Simulation summary

Calculations on a tellurium atom occupying a selenium lattice site (Te$_{\mathrm{Se}}$) in In$_{2}$SeS (space group R3m) (1 in 7) with PBE+D3(BJ) yield a substitution energy of 0.6 eV. With LDA, we obtain for an antimony atom occupying a silicon lattice site (Sb$_{\mathrm{Si}}$) (site 2 of 5) in GeSi$_{5}$ (space group C2/m) (1 in 30) (remark: doubtful: it includes the strain energy of another functional's geometry) a substitution energy of 0.8 eV.